First-principles data

With r²SCAN+rVV10, we obtain for the etch step (*Ge)(*GeH)2GeF + HF(g) + H2O(g) → (*GeH)2GeF2 + *GeH + H2O(g) (HF breaking the Ge-Ge back bond, with H2O as the proton's relay) on H-covered Ge(110) with one adatom bound to each topmost Ge (1.36 nm² cell) a length of the new Ge-F bond in the product of 1.75 Å and a length of the new Ge-H bond in the product of 1.54 Å.